Calculated properties

Calculations on Au$_{Tl}$ in YPdTl (P31m) (1 in every 9 substituted) with r2SCAN meta-GGA yield a unit-cell edge length a of 7.770 Å, a unit-cell parameter c of 3.761 Å, a mean dopant-site bond length (CN = 4) of 2.869 Å and a change in average atomic volume of -0.825 %.
Calculations on Cd substituting for Pd in TiPd2 (I4/mmm) (1 in 18) with r2SCAN meta-GGA yield a unit-cell edge length a of 3.263 Å, a unit-cell parameter c of 8.678 Å, a mean dopant-site bond length (CN = 14) of 2.919 Å and a change in average atomic volume of 1.137 %.
Calculations on B$_{Si}$ (site 5 of 5) in ordered Sn$_{0.5}$Si$_{2.5}$N$_4$ (Pm) (1 in every 10 substituted) with r2SCAN meta-GGA yield a unit-cell edge length a of 7.652 Å, a unit-cell edge length b of 2.956 Å, a unit-cell parameter c of 7.729 Å, a mean dopant-site bond length (CN = 4) of 1.681 Å and a change in average atomic volume of -2.470 %.
Calculations on a (11-20) film of Zr4GeC2As (about 8 Å thick) with DFT (PBEsol) yield a unit-cell edge length a of 5.829 Å, a unit-cell edge length b of 13.12 Å, a mean nearest-neighbour distance of 2.335 Å and a thickness t measured between outermost atomic centres of 7.344 Å.
Calculations on Hg$_{In}$ (site 1 of 3) in In$_5$Al$_2$As$_7$ (I$\bar{4}$m2) (1 in every 10 substituted) with r2SCAN meta-GGA yield a unit-cell edge length a of 4.200 Å, a unit-cell parameter c of 42.40 Å, a mean dopant-site bond length (CN = 4) of 2.636 Å and a change in average atomic volume of -0.112 %.
With r2SCAN meta-GGA, we obtain for Mg$_3$Cd$_3$SSe$_5$ (Cm) a unit-cell edge length a of 15.62 Å, a unit-cell edge length b of 4.245 Å and a unit-cell parameter c of 10.10 Å.
Calculations on HgZnSTe (I212121) with HSE06 hybrid DFT yield a unit-cell edge length a of 5.962 Å, a unit-cell edge length b of 6.018 Å and a unit-cell parameter c of 12.08 Å.
Calculations on SrCuCl$_4$ (I4/mcm) with DFT (PBEsol) yield a unit-cell edge length a of 6.821 Å, a unit-cell parameter c of 12.45 Å, a ρ of 3.360 g/cm3, a mean nearest-neighbour distance of 2.380 Å and an average bond length from Sr to its 8 closest atoms of 2.966 Å.